First-principles data

Crystal, Space group, Theory, Result
Sc3GaAl2, P4/mmm, r²SCAN, "absorption cross section per particle volume (C_abs/V) for a small sphere immersed in water, 400 to 700 nm 13 μm²/μm³; absorption cross section per particle volume (C_abs/V) for a small sphere immersed in water, 700 to 1350 nm 3.0 μm²/μm³"
V11FeB8, P2/m, r²SCAN, average Bader volume of V 9.3 Å3; average Bader volume of Fe 11.4 Å3; average Bader volume of B 9.9 Å3
PrP3O9·3H2O, P-6, r²SCAN, me* 0.54 mₑ
La3Mn4CmO12, Pm, r2SCAN+U, μCm -6.41 Bohr magnetons